First-principles data

With transition-state theory on RPBE//r²SCAN+rVV10, we obtain for the reaction SiCl4 → SiCl3* + Cl* (dissociative adsorption) on bare Si(100), with buckled dimers (p(2×2)) (1.18 nm² cell) (remark: r2SCAN+rVV10 missed its lab check on barriers) a log10 of the barrier-crossing rate in s⁻¹ per vacant site from the gas phase at 100 °C and 1 Torr of -9.1, a log10 of the barrier-crossing rate in s⁻¹ per vacant site from the gas phase at 200 °C and 1 Torr of -6.9, a log10 of the barrier-crossing rate in s⁻¹ per vacant site from the gas phase at 300 °C and 1 Torr of -5.4 and a log10 of the barrier-crossing rate in s⁻¹ per vacant site from the gas phase at 400 °C and 1 Torr of -4.3.
With transition-state theory on rev-vdW-DF2//r²SCAN+rVV10, we obtain for the etch step (*O)2SiF2 + CF2(g) → (*O)SiF2-CF2-*O (CF2 inserting into the Si-O back bond) on α-quartz SiO2(0001) surface with 9.7 geminal OH groups per nm² (supercell cross-section 1.44 nm²) (remark: r2SCAN+rVV10 missed its lab check on barriers; a higher saddle may lie on the way) a log₁₀ of the barrier-crossing rate (s⁻¹ per free site) from the gas phase at 25 °C and 1 Torr of -12.5, a log₁₀ of the barrier-crossing rate (s⁻¹ per free site) from the gas phase at 250 °C and 1 Torr of -7.0, a log₁₀ of the barrier-crossing rate (s⁻¹ per free site) from the gas phase at 600 °C and 1 Torr of -4.0, a log₁₀[k(25 °C)/s⁻¹] for reaction from the adsorbed complex of -8.3, a log₁₀[k(250 °C)/s⁻¹] for reaction from the adsorbed complex of -0.2 and a log₁₀[k(600 °C)/s⁻¹] for reaction from the adsorbed complex of 4.1.